DFT results

Q: What does transition-state theory on HSE06-D3(BJ)//r²SCAN+rVV10 give for the reaction SiH2Cl2 → SiH2Cl* + Cl* (dissociative adsorption) on bare α-Al2O3(0001) (periodic cell with a 1.37 nm² cross section) (remark: r2SCAN+rVV10 missed its lab check on barriers)?
A: The log10 of the rate constant (s⁻¹) for reaction from the adsorbed state at 100 °C is 9.3, the log10 of the rate constant (s⁻¹) for reaction from the adsorbed state at 200 °C is 9.9, the log10 of the rate constant (s⁻¹) for reaction from the adsorbed state at 300 °C is 10.3 and the log10 of the rate constant (s⁻¹) for reaction from the adsorbed state at 400 °C is 10.6.

Q: What does transition-state theory on rev-vdW-DF2//r²SCAN+rVV10 give for the etch step (*O)SiF3 + HF(g) + MeOH(g) → *OH + CH3OH(g) + SiF4(g) (HF breaking the last Si-O back bond, with MeOH as the proton's relay; once the site has reacted with 2 HF) on α-cristobalite SiO2(101) surface with 4.9 single silanols/nm² (periodic slab with a lateral area of 1.63 nm²) (remark: r2SCAN+rVV10 missed its lab check on barriers; the products lie above the transition state; the saddle may be that of another motion)?
A: The log10 of the rate constant in s⁻¹ for reaction from the adsorbed state at 25 °C is 0.9, the log10 of the rate constant in s⁻¹ for reaction from the adsorbed state at 250 °C is 5.4 and the log10 of the rate constant in s⁻¹ for reaction from the adsorbed state at 600 °C is 7.8.

Task: estimate the transition-state theory on HSE06-D3(BJ)//r²SCAN+rVV10 result for the etch step (*N)Si(OH)3 + H2O(g) + H2O(g) → *NH + H2O(g) + Si(OH)4(g) (H2O breaking the last Si-N back bond, with a second H2O as the proton's relay; once the site has reacted with 2 H2O) on β-Si3N4(0001) with 6.0 NH2 and 6.0 NH per nm² (1.50 nm² cell) (remark: r2SCAN+rVV10 missed its lab check on barriers).
Answer: log10 of the rate constant in s⁻¹ for reaction from the adsorbed state at 25 °C -20.3, log10 of the rate constant in s⁻¹ for reaction from the adsorbed state at 250 °C -6.1 and log10 of the rate constant in s⁻¹ for reaction from the adsorbed state at 600 °C 1.5

Q: What does transition-state theory on rev-vdW-DF2//r²SCAN+rVV10 give for the reaction Ga(C2H5)2* → GaH(C2H5)* + C2H4(g) (β-hydride elimination; the group's β H atom goes to the Ga atom that bore the alkyl) at the two atoms of one dimer (Ge-Ga(C2H5)2 and Ge-H) on otherwise H-covered Ge(001)-2×1 (2.56 nm² cell) (remark: not checked against measurements; the products lie above the transition state)?
A: The log k (base 10, s⁻¹), 300 °C is 2.1, the log k (base 10, s⁻¹), 400 °C is 3.7 and the log k (base 10, s⁻¹), 500 °C is 4.9.

Q: What does transition-state theory on HSE06-D3(BJ)//r²SCAN+rVV10 give for the reaction GeCl3* → GeCl2* + Cl* (decomposition of an adsorbed fragment; the group's Cl moves to a surface Si atom that is two bonds from its site, and its Ge atom bonds to a surface Si atom that is two bonds from its site) at the two atoms of one dimer (Si-GeCl3 and Si-Cl) on otherwise clean Si(001)-2×1 (2.36 nm² cell) (remark: r2SCAN+rVV10 missed its lab check on barriers; may be too high, as neighbouring dimers tilt alike at a saddle; the path was followed in a higher electronic state; the surface rearranged as it relaxed)?
A: The common logarithm of the rate constant in s⁻¹ for going from the path's initial state over the barrier at 400 °C is 10.5, the common logarithm of the rate constant in s⁻¹ for going from the path's initial state over the barrier at 600 °C is 11.1, the common logarithm of the rate constant in s⁻¹ for going from the path's initial state over the barrier at 800 °C is 11.5 and the common logarithm of the rate constant in s⁻¹ for going from the path's initial state over the barrier at 1000 °C is 11.7.